Computed values

A (111)-oriented surface of AuCu3-type In3Y [Pm-3m, cubic] (slab thickness = 10.5 Å) was studied in PBEsol, where its mean distance to the closest neighbouring atom equals 3.162 Å, its distance between the top and bottom atomic planes of the slab equals 8.226 Å and its minimum distance between any two atoms equals 3.139 Å.
BaO6SnSrTi [Pmm2, orthorhombic] was studied in PBE, where its calculated E_gap equals 2.42 eV.
ordered Ta0.5Nb0.5N [P-6m2, hexagonal] was studied in PBE, where its bulk modulus K equals 329 GPa.
A (001)-oriented surface of B1 AgCl (slab thickness = 10.9 Å) was studied in TPSS, where its electron affinity (EA) equals 4.27 eV. Measurements on AgCl (Fm-3m) find an electron affinity of 3 eV.
A free-standing 2D crystal of SSb2Te2 [R3m, rhombohedral] (2 ML) was studied in r2SCAN+rVV10 (remark: doubtful), where its electron affinity (EA) equals 5.36 eV.
Within PBEsol, a (001)-oriented surface of rocksalt PbSe (slab thickness = 18.5 Å) is found to have an ionization potential of 4.47 eV.
Within PBEsol, neutral antisite aluminum on the gallium sublattice in AlAs2Ga2P [Imm2, orthorhombic] (supercell size: 30 atoms) is found to have a mean outward relaxation of the nearest neighbours around the defect of 0.004 Å and a maximum host-atom displacement of 0.006 Å.
Within WC, lutetium on the calcium site in α-CaH2 (1 in every 8 substituted) (remark: doubtful) is found to have a net spin magnetization integrated over the cell of 0.001 μB and a maximum local spin moment of 0.000 μB.
Within PBEsol, a (10-10)-oriented surface of CoCu [P6_3/mmc, hexagonal] (slab thickness = 4.3 Å) is found to have a mean distance to the closest neighbouring atom of 2.368 Å, a distance between the top and bottom atomic planes of the slab of 2.754 Å and a minimum distance between any two atoms of 2.285 Å.
Zirconium on the bismuth site in BiCl2CuS [Cmcm, orthorhombic] (16.7% Zr substitution) was studied in PBE+D3(BJ) (remark: doubtful: the moment doesn't fit the electron count, so bands are partly filled on this k-mesh), where its net spin magnetization integrated over the cell equals 0.833 μB and its maximum local spin moment equals 0.488 μB.
Within GLLB-SC, In2Si2O7 [C2/m] is found to have a calculated E_gap of 5.22 eV.
Magnesium on the aluminum site in delafossite AgAlO2 [R-3m, rhombohedral] (1 in every 7 substituted) was studied in B3LYP, where its calculated ε(lowest unoccupied) − ε(highest occupied) equals 0.000 eV.
The (110) surface of Zr2OsCu [P4/mmm] (6.9 Å film) was studied in PBE, where its mean distance to the closest neighbouring atom equals 2.748 Å, its distance between the top and bottom atomic planes of the slab equals 4.706 Å and its minimum distance between any two atoms equals 2.694 Å.
Within WC, a (11-20)-oriented surface of Ge3SSeTe [P3m1, trigonal] (slab thickness = 4.0 Å) is found to have an electron affinity (EA) of 3.79 eV.
Niobium on the tantalum site in MoN3TaW [P3m1, trigonal] (1 in every 4 substituted) was studied in PBEsol, where its a equals 2.880 Å, its c-axis lattice parameter equals 8.550 Å, its ⟨d⟩ from the doped site to its 6 NNs equals 2.209 Å and its relative variation of the volume per atom equals -0.026 %.
Within RPBE, antimony on the tellurium site (site 1 of 2) in ordered CdS0.2Se0.4Te0.4 [R3m, rhombohedral] (16.7% Sb substitution) (remark: doubtful: the moment doesn't fit the electron count, so bands are partly filled on this k-mesh) is found to have a calculated ε(lowest unoccupied) − ε(highest occupied) of 0.000 eV.
Within HSE06@PBE, a neutral missing sulfur atom (site 1 of 3) in ordered WS1.5Se0.5 [P3m1, trigonal] (supercell size: 24 atoms) is found to have a calculated widest band gap in the vicinity of the Fermi level of 1.071 eV and a calculated ε(lowest unoccupied) − ε(highest occupied) of 1.071 eV.
The (100) surface of SnSiO4 [P-421m] (6.8 Å film) was studied in PBE, where its ionization potential equals 7.68 eV.
NbS5SeW2 [Cm, monoclinic] was studied in PBE+D3(BJ), where its near-Fermi-level density of states (DOS, window half-width ≈ 0.2 eV) equals 0.360 states/eV per atom.
Within PBE, a (100)-oriented surface of AsGa3P2 [I-4m2, tetragonal] (slab thickness = 7.7 Å) is found to have a calculated E_gap of 1.02 eV.
A (100)-oriented surface of ordered W0.5Mo0.5InAs [C2/m, monoclinic] (slab thickness = 14.0 Å) was studied in PET-OMat-S (machine-learned potential), where its E_surf equals 0.35 J m-2.
Within vdW-DF, CNNbTa [R3m, rhombohedral] is found to have a near-Fermi-level density of states (DOS, window half-width ≈ 0.4 eV) of 0.305 states/eV per atom.
Within BLYP, a neutral ruthenium self-interstitial in filled skutterudite LaP12Ru4 (supercell size: 34 atoms, reference: pure elements) (remark: doubtful: it includes the strain energy of another functional's geometry) is found to have a ΔEf of 2.92 eV.
Ge substituting for Al in CsAlO2 [Fd-3m] (1 in 8) was studied in LDA, where its net spin magnetization integrated over the cell equals 0.925 μB and its maximum local spin moment equals 0.172 μB.
A neutral titanium self-interstitial in ordered Hf0.25Zr0.5Ti0.25O2 [I-42m, tetragonal] (supercell size: 24 atoms) was studied in PBE, where its calculated widest band gap in the vicinity of the Fermi level equals 2.294 eV and its calculated ε(lowest unoccupied) − ε(highest occupied) equals 0.421 eV.
Within vdW-DF-cx, a neutral Te vacancy in PtSeTe [P3m1] (27-atom cell, from the pure elements) (remark: doubtful: it includes the strain energy of another functional's geometry) is found to have a ΔEf of 2.23 eV.
The (110) surface of Fe3Ni2 [I4/mmm] (5.3 Å film) was studied in r²SCAN, where its near-Fermi-level density of states (DOS, window half-width ≈ 0.2 eV) equals 1.034 states/eV per atom, its spin polarization ratio near the Fermi energy equals -67.07 % and its maximum local spin moment equals 3.187 μB.
A (10-10)-oriented surface of wurtzite InP (slab thickness = 3.6 Å) was studied in PBEsol, where its electron affinity (EA) equals 3.55 eV. In the lab, InP (F-43m) shows an electron affinity of 4.35 eV.
Within LDA, a (100)-oriented surface of ZnZr2 [I4/mmm, tetragonal] (slab thickness = 8.2 Å) is found to have a near-Fermi-level density of states (DOS, window half-width ≈ 0.2 eV) of 1.187 states/eV per atom.
Within LDA, arsenic on the silicon site (next to 3 Si and 1 Sn) in ordered Sn0.25Si0.75 [R3m, rhombohedral] (+3% biaxial strain in the (0001) plane (cubic {111}), 1 in 21 substituted) (remark: doubtful: it includes the strain energy of another functional's geometry) is found to have a ΔE_sub of 0.07 eV.
ordered Sn0.2Si0.8C [R3m, rhombohedral] was studied in PBE, where its calculated widest band gap in the vicinity of the Fermi level equals 0.840 eV and its calculated ε(lowest unoccupied) − ε(highest occupied) equals 0.840 eV.
Within LDA, a (001)-oriented surface of O2V(R) (slab thickness = 7.0 Å) (remark: doubtful: it includes the strain energy of another functional's geometry) is found to have an E_surf of 1.79 J m-2.